DFT results

antipolar Pbca ZrO$_2$ (210) slab in vacuum (7 cation layers), indexed on a 10.1 × 5.3 × 5.1 Å cell, bare; r²SCAN+rVV10 (remark: not checked against measurements); surface excess stress parallel to the cell edge of length 5.08 Å (positive values indicate tension) -1.74 N/m; τ$_⊥$ (surface stress normal to the 5.08 Å cell edge, tension positive) 3.54 N/m; absolute shear surface stress along the 5.08 Å lattice vector 0.00 N/m